Simulation summary

| crystal | symmetry | theory | volume [Å³/atom] |
|---|---|---|---|
| triclinic MgGaAlS₃Te | #1 | PBEsol+D3 | 24 |